DFT results

[r2SCAN+SOC] Y2RuIn3 [P63/mmc], (10-10) surface, 15.0 Å film (remark: doubtful: it includes the strain energy of another functional's geometry): surface energy = 1.1 J/m²
[PBEsol] tetragonal Ti5ZnGa2 (100) surface [I4/mmm, No. 139], 4.0 Å film: surface energy = 1.8 J/m²
[PBEsol+D3(BJ)] hexagonal KZnP (11-20) surface [P6_3/mmc, No. 194], 8.1 Å film: surface energy = 1.0 J/m²
[r2SCAN+SOC] tetragonal Sc3Ru2Al (110) surface [P4/mmm, No. 123], 9.1 Å film: surface energy = 1.9 J/m²
[LDA (VWN)] Hf2TaC2N [P3m1], (11-20) surface, 9.6 Å film (remark: doubtful: it includes the strain energy of another functional's geometry): surface energy = 3.5 J/m²
[optPBE-vdW] orthorhombic BaPd2Ga (100) surface [Pmmn, No. 59], 8.7 Å film (remark: doubtful: it includes the strain energy of another functional's geometry): surface energy = 0.9 J/m²
[MACE-MPA-0 (machine-learned potential)] Zr5In [Cmmm], (010) surface, 20.4 Å film: surface energy = 1.6 J/m²
[PET-MAD-S 1.6 (machine-learned potential)] monoclinic Cu2HgGeSSe3 (010) surface [Cm, No. 8], 12.1 Å film: surface energy = 0.5 J/m²